Calculated properties

Calculations on TiCrB4 [P6/mmm] with PBEsol+DMFT yield a largest lasting magnetic moment of any d shell in the paramagnetic regime of 0.563 μB, a largest equal-time local magnetic moment of any d shell of 1.969 μB and a mass enhancement factor of 1.426.
Calculations on Ga8Se5S3 [P3m1] with r2SCAN+D3(BJ) yield an average electron effective mass of 0.23 m0.